Computed values

DD-r²SCANH gives hexagonal beryllium metaphosphate (BeP2O6) in P6/mcc a lowest direct band-to-band transition energy minus band gap in DD-r2SCANH of 0.00 eV.
DD-r²SCANH with spin-orbit coupling gives monoclinic bismuth triborate (BiB3O6) in C2 a lowest direct band-to-band transition energy minus band gap in DD-r2SCANH of 0.43 eV.